Simulation summary

[r2SCAN] V7Sn(110) surface (I4/mmm, no. 139), top layer 4 V, then V3Sn: workfunction = 3.78 eV
[r2SCAN] awaruite (FeNi3), (100)-oriented surface, top layer FeNi, then 2 Ni: workfunction = 4.76 eV
[r2SCAN] TiTa3N4(221) surface (Pm-3m, no. 221), top layer 2 Ta (out of Ta2N2), then TiTaN2: workfunction = 4.64 eV
[r2SCAN] CuIn(10-11) surface (P6/mmm, no. 191), top layer In, then CuIn: workfunction = 4.16 eV
[r2SCAN] MnCo6Al5(001) surface (Cmmm, no. 65), top layer MnAl2, then 3 Co: workfunction = 3.35 eV
[r2SCAN] Sc4AgGaAl2(0001) surface (R-3m, no. 166), top layer Sc, then Al: workfunction = 2.75 eV
[r2SCAN] BiFeOTe2(010) surface (P1, no. 1), top layer Te, then Te and 2 Fe: workfunction = 4.93 eV
[r2SCAN+rVV10] Ba12Ga3O4(110) surface (Im-3, no. 204), top layer 2 Ba, then Ba: workfunction = 2.18 eV
[r2SCAN] ScMgAu2Si2 (P-6m2), (10-11) surface, ending in Sc over Si: workfunction = 3.36 eV
[r2SCAN] LaCu2O4(211) surface (I4_1/a, no. 88), top layer O, then LaO: workfunction = 4.59 eV
[r2SCAN] ErAl2 (Fd-3m), (110) surface, ending in Al over ErAl: workfunction = 4.39 eV
[r2SCAN] BaAu5(0001) surface (P6/mmm, no. 191), top layer a half layer of Au, then BaAu2: workfunction = 4.00 eV
[r2SCAN] GdCoSi2(001) surface (Cmcm, no. 63), top layer GdCoSi2, then GdCoSi2: workfunction = 4.00 eV
[r2SCAN] VCr2Ga(011) surface (Ama2, no. 40), top layer Cr, then Cr2Ga: workfunction = 3.74 eV
[r2SCAN] Re2N (P63/mmc), (10-11) surface, ending in Re over N: workfunction = 5.17 eV
[r2SCAN] Mn3Co4Ga (I4/mmm), (110) surface, ending in Mn3Ga over 4 Co: workfunction = 3.84 eV
[r2SCAN] Hf4N(110) surface (Pm-3m, no. 221), top layer 2 Hf, then Hf2N: workfunction = 3.38 eV
[r2SCAN] La2Ni2In (Pbam), (110) surface, ending in In over Ni: workfunction = 3.31 eV
[r2SCAN] Ti8N5 (P-4m2), (001) surface, ending in Ti over 2 N: workfunction = 2.82 eV
[r2SCAN] Sr2Pd2Al(100) surface (Fdd2, no. 43), top layer Sr, then Pd: workfunction = 2.70 eV
[r2SCAN] Mg2ZnIn(001) surface (P4/mmm, no. 123), top layer In, then Mg: workfunction = 4.22 eV
[r2SCAN] β-elemental tantalum(001) surface (P4_2/mnm, no. 136), top layer 11 Ta, then 4 Ta: workfunction = 4.31 eV; vs lab value: Ta (Im-3m): work function = 4.15 eV (single crystal, (001) face)
[r2SCAN] Y5Zr3Ni16As12(10-10) surface (P-62m, no. 189), top layer Ni, then As: workfunction = 3.62 eV
[r2SCAN] MoP (I41md), (101) surface, ending in half a plane of P over P and Mo: workfunction = 5.33 eV